{"compound": "Nb3Ir", "space_group": "Pm-3n", "system": "-1.2% biaxial strain in the (111) plane", "method": "vdW-DF2", "density of states within about 0.2 eV of the Fermi level [states/eV per atom]": 0.736}
{"compound": "tetragonal Pt2VNiGe2", "space_group": "P-4m2, #115", "method": "v2-sregTM", "density of states within about 0.2 eV of the Fermi level [states/eV per atom]": 0.877, "spin polarisation near the Fermi level [%]": 15.34, "largest spin moment on one atom [μB]": 1.410}
{"compound": "tetragonal FeMnPt3Ni", "space_group": "P4mm, #99", "system": "P = 2 GPa", "method": "PBEsol", "remark": "not the ground state", "density of states within about 0.2 eV of the Fermi level [states/eV per atom]": 1.292, "spin polarisation near the Fermi level [%]": 9.84, "largest spin moment on one atom [μB]": 3.319, "orbital moment of the most magnetic element [μB]": 0.052}
{"compound": "monoclinic ScTaCoSi2", "space_group": "C2/m, #12", "system": "keeping the ScZrCoSi2 lattice", "method": "PBEsol", "density of states within about 0.2 eV of the Fermi level [states/eV per atom]": 0.724}
{"compound": "PdCo2Sn4", "space_group": "C2/m", "method": "HSE06", "density of states within about 0.2 eV of the Fermi level [states/eV per atom]": 0.371}
{"compound": "L12 TiPd3", "space_group": "Pm-3m", "system": "-1.2% uniaxial strain along [111]", "method": "LDA", "density of states within about 0.2 eV of the Fermi level [states/eV per atom]": 0.545, "mean Fermi velocity [10⁵ m/s]": 2.150, "energy relative to the unstrained cell [meV/atom]": 2.150, "uniaxial stress, positive in tension [GPa]": -4.109}
{"compound": "HfZrAg", "space_group": "I4mm", "method": "HSE06", "density of states within about 0.2 eV of the Fermi level [states/eV per atom]": 0.326, "mean Fermi velocity [10⁵ m/s]": 5.593}
{"compound": "tetragonal Sc2FeGa4Sn2", "space_group": "I4/mmm, #139", "system": "(001) in-plane biaxial strain of +0.75%", "method": "PBEsol", "remark": "doubtful", "density of states within about 0.2 eV of the Fermi level [states/eV per atom]": 0.266}
{"compound": "tetragonal Sc4FeZn", "space_group": "P4/mmm, #123", "system": "keeping the Ti4FeZn lattice", "method": "r2SCAN", "density of states within about 0.2 eV of the Fermi level [states/eV per atom]": 0.970}
{"compound": "orthorhombic CuAu2Sb", "space_group": "Pmmm, #47", "method": "r2SCAN", "remark": "doubtful", "density of states within about 0.2 eV of the Fermi level [states/eV per atom]": 0.357, "mean Fermi velocity [10⁵ m/s]": 10.09}
{"compound": "orthorhombic Co2Cu4AgAl", "space_group": "Pmm2, #25", "method": "r2SCAN", "density of states within about 0.2 eV of the Fermi level [states/eV per atom]": 0.516, "spin polarisation near the Fermi level [%]": -37.64, "largest spin moment on one atom [μB]": 1.777}
{"compound": "tetragonal LaSr3Pd", "space_group": "I4mm, #107", "method": "PBEsol", "density of states within about 0.2 eV of the Fermi level [states/eV per atom]": 1.085, "shear modulus (Hill average) [GPa]": 10.80, "Young's modulus (Hill average) [GPa]": 27.00, "elastic constant C11 [GPa]": 39.04, "elastic constant C12 [GPa]": 12.44, "elastic constant C13 [GPa]": 10.00}
{"compound": "orthorhombic Sc4In3Se", "space_group": "Cmmm, #65", "method": "PBEsol", "density of states within about 0.2 eV of the Fermi level [states/eV per atom]": 0.645}
{"compound": "tetragonal Mg5PdIn2", "space_group": "I4/mmm, #139", "method": "optB88-vdW", "remark": "doubtful", "density of states within about 0.2 eV of the Fermi level [states/eV per atom]": 0.326}
{"compound": "orthorhombic ScPtAuCu", "space_group": "Pmmm, #47", "system": "(001) in-plane biaxial strain of +0.75%", "method": "LDA", "density of states within about 0.2 eV of the Fermi level [states/eV per atom]": 0.705, "mean Fermi velocity [10⁵ m/s]": 3.673}
{"compound": "orthorhombic LuRu2GeC", "space_group": "Cmcm, #63", "method": "HSE06", "density of states within about 0.2 eV of the Fermi level [states/eV per atom]": 0.369}
{"compound": "trigonal Nb2Co4Si3", "space_group": "P-3m1, #164", "method": "LDA", "density of states within about 0.2 eV of the Fermi level [states/eV per atom]": 0.770}
{"compound": "HfZr3N4", "space_group": "C2/m", "method": "HSE06", "density of states within about 0.2 eV of the Fermi level [states/eV per atom]": 0.249}
{"compound": "tetragonal PtNi6Au", "space_group": "P4/mmm, #123", "system": "(001) in-plane biaxial strain of -2.25%", "method": "PBEsol", "density of states within about 0.2 eV of the Fermi level [states/eV per atom]": 1.583, "spin polarisation near the Fermi level [%]": -70.66, "largest spin moment on one atom [μB]": 0.586, "mean in-plane stress, positive in tension [GPa]": -6.707}
{"compound": "cubic LaCuO3", "system": "P = 8 GPa", "method": "r2SCAN", "density of states within about 0.2 eV of the Fermi level [states/eV per atom]": 0.210}
{"compound": "hexagonal MoNi7", "space_group": "P-6m2, #187", "method": "PBEsol", "density of states within about 0.2 eV of the Fermi level [states/eV per atom]": 1.153}
{"compound": "Fe2CoNi4", "space_group": "Imm2", "method": "HISS", "density of states within about 0.2 eV of the Fermi level [states/eV per atom]": 0.302, "spin polarisation near the Fermi level [%]": -40.65, "largest spin moment on one atom [μB]": 3.298}
{"compound": "Mn8Ge", "space_group": "I4/mmm", "method": "PBEsol", "density of states within about 0.2 eV of the Fermi level [states/eV per atom]": 1.219}
{"compound": "monoclinic CoTa2Ge2", "space_group": "C2/m, #12", "method": "r2SCAN", "density of states within about 0.2 eV of the Fermi level [states/eV per atom]": 0.567}
{"compound": "V7Ir", "space_group": "Im-3m", "method": "PBEsol", "density of states within about 0.2 eV of the Fermi level [states/eV per atom]": 1.164, "shear modulus (Hill average) [GPa]": 55.98, "Young's modulus (Hill average) [GPa]": 155.3, "elastic constant C11 [GPa]": 357.8, "elastic constant C12 [GPa]": 165.5, "elastic constant C44 [GPa]": 38.35}
{"compound": "orthorhombic Au4In", "space_group": "Imma, #74", "system": "keeping the Pt4In lattice", "method": "HSE03", "remark": "doubtful", "density of states within about 0.2 eV of the Fermi level [states/eV per atom]": 0.268}
{"compound": "cubic CePt", "space_group": "Pm-3m, #221", "method": "PBEsol", "density of states within about 0.2 eV of the Fermi level [states/eV per atom]": 3.057, "mean Fermi velocity [10⁵ m/s]": 1.833, "spin polarisation near the Fermi level [%]": 56.24, "shear modulus (Hill average) [GPa]": 13.03, "Young's modulus (Hill average) [GPa]": 37.61, "largest spin moment on one atom [μB]": 0.654}
{"compound": "tetragonal Mn2Fe4SiGe", "space_group": "P4/mmm, #123", "method": "MS0", "density of states within about 0.2 eV of the Fermi level [states/eV per atom]": 0.485, "spin polarisation near the Fermi level [%]": 99.97, "largest spin moment on one atom [μB]": 2.784}
{"compound": "monoclinic Sc2Cu6Ge", "space_group": "C2/m, #12", "system": "[100] axis strained uniaxially by -1.5%", "method": "PBEsol", "density of states within about 0.2 eV of the Fermi level [states/eV per atom]": 0.519, "uniaxial stress, positive in tension [GPa]": -2.564}
{"compound": "orthorhombic Mn2Co3NiAu2N", "space_group": "Fmm2, #42", "system": "(001) in-plane biaxial strain of -2.25%", "method": "r²SCAN+rVV10", "density of states within about 0.2 eV of the Fermi level [states/eV per atom]": 0.523, "spin polarisation near the Fermi level [%]": -22.15, "largest spin moment on one atom [μB]": 3.285}
{"compound": "orthorhombic CaInSn4", "space_group": "Immm, #71", "method": "r2SCAN", "density of states within about 0.2 eV of the Fermi level [states/eV per atom]": 0.431}
{"compound": "hexagonal CoNiMn2", "space_group": "P-6m2, #187", "method": "HSE06", "remark": "doubtful: the run may have ended in a false, metastable or unconverged electronic or spin state", "density of states within about 0.2 eV of the Fermi level [states/eV per atom]": 0.889, "shear modulus (Hill average) [GPa]": 121.1, "Young's modulus (Hill average) [GPa]": 318.7, "elastic constant C44 [GPa]": 107.5}